With LAK on r2SCAN geometries, we obtain for an In atom (bonded to 5 O at 2.03 to 2.29 Å) in amorphous In-Ga-Zn-O (In:Ga:Zn = 10:1:1) (defect-free, quenched sample 2) (remark: such values missed their lab check, which had only other elements; a learned potential made the glass) a quadrupole coupling C_Q of ¹¹⁵In of 226 MHz.
With r2SCAN, we obtain for an In atom (bonded to 5 O at 2.07 to 2.30 Å) in a-InGaZnO4 obtained at a quenching rate of 270 K ps⁻¹ (defect-free, quenched sample 5) (remark: such values missed their lab check, which had only other elements; a learned potential made the glass) a quadrupole coupling C_Q of ¹¹⁵In of 183 MHz and a field-gradient asymmetry η of 0.70.